{"compound": "amorphous SiO2 with 4.1 OH per nm²", "system": "band of the bend of OH bonded to Si (mixed with the Si-O stretch of OH bonded to Si; motion of the slab's own bonds; the higher in wavenumber of 2 such; one mode per cell) at the reacting site before the step O-H* + SiCl4 → O-SiCl3* + HCl, 1.5 nm² cell", "method": "r2SCAN+rVV10", "remark": "one small patch, and a learned potential made the glass; less sure, as it couples to atoms that were held", "share of the named motion in the band [%]": 61}